Calculated properties

Task: estimate the r²SCAN+rVV10 result for Tl2MgSnSe4 [I-42m].
Answer: shear modulus 16 GPa and Young's modulus 41 GPa

Task: estimate the r2SCAN meta-GGA result for ε-Bi2O3 [Pccn, no. 56].
Answer: shear modulus 25 GPa and Young's modulus 59 GPa
As measured, Bi2O3 (β (tetragonal)) has a Young's modulus of 90 GPa (490 nm film on fused quartz, (021) oriented, nanoindentation).

Task: estimate the r2SCAN meta-GGA result for orthorhombic O1 Os1 Sc3 [Cmcm, no. 63].
Answer: shear modulus 52 GPa and Young's modulus 139 GPa

Q: What does r2SCAN meta-GGA give for LaCu2Al3 [P6/mmm]?
A: The shear modulus is 65 GPa and the Young's modulus is 160 GPa.

Q: What does r2SCAN meta-GGA give for monoclinic Hf1 N6 Ti4 [C2/m, no. 12]?
A: The shear modulus is 169 GPa and the Young's modulus is 410 GPa.

Q: What does r2SCAN meta-GGA give for tetragonal Cd2 Ge1 Te4 [I-4, no. 82]?
A: The shear modulus is 15 GPa and the Young's modulus is 38 GPa.

Task: estimate the r²SCAN+rVV10 result for MgAl8 [I4/mmm].
Answer: shear modulus 44 GPa and Young's modulus 112 GPa

Task: estimate the r²SCAN+rVV10 result for α-Sn [Fd-3m] (no spin).
Answer: shear modulus 25.7 GPa and Young's modulus 64.9 GPa
In the lab, Sn (body-centred tetragonal, I41/amd) shows a shear modulus of 19 GPa. In the lab, Sn (β, I41/amd) shows a Young's modulus of 50 GPa.